Calculated properties

FeAu2Ag6 (space group P-1)
functional: MACE-MPA-0 (machine-learned potential)
volume per atom: 17 A^3/atom

V2Fe2PtNi3 (space group I4mm)
functional: DFT-HSE06
calculated band gap E_g: 0.0 eV